Calculated properties

formula & case & theory & remark & log10(k$_f$/s⁻¹) at 200 °C & log10(k$_f$/s⁻¹) at 300 °C & log10(k$_f$/s⁻¹) at 400 °C \\
\hline
reaction Rh(EtCp)(chd)* → Rh(EtCp)* + chd* on Rh(111) precovered with 7.6 O per nm² & 1.57 nm² cell, chd: 1,3-cyclohexadiene & harmonic transition-state theory on optB88-vdW//rev-vdW-DF2 & the same calculation in rev-vdW-DF2 missed its lab check on clean surfaces' barriers; the layer rearranges into a lower form than its reference; includes a transfer of charge that depends on the cell, and is probably overstated; the layer has a lower arrangement that the search missed; counts from the reactant's rearranged layer; the top may be too high, as its layer is in a higher form than the reactant's; the search may have missed a lower arrangement of the layer; DFT didn't follow the whole path; may be too fast, as any rise to the separated fragments isn't counted & 4.0 & 5.4 & 6.4 \\